| Formula | Case | Theory | Remark | Al 2p3/2 binding energy (referenced to the vacuum level of the adsorbate-free surface, calibrated to one measured line) [eV] |
|---|---|---|---|---|
| hydroxylated α-Al2O3(0001), with 15.3 bridging OH per nm² | surface Al atom (bonded to 5 O; 1.4 Å below the adsorbate-free surface's top heavy atom) beside intact adsorbed SnF4, coverage 0.73 per nm² | PBEsol ΔSCF on r²SCAN+rVV10 geometries | its lab check passed, but had no case like this; its calibration, in a metal, may not carry over; at best metastable, as a reacted form is lower; a bond of the surface opens | 77.74 |